First-principles data

formula	space group	functional	bulk modulus K [GPa]
La3ZnAl2	P-3m1	DFT-r2SCAN	49
CuCdAlTe3	Cm	r2SCAN+rVV10	52
Ti4FeCo5	P4/mmm	DFT-r2SCAN	167
Sr2Ag7Al3	P2/m	DFT-r2SCAN	71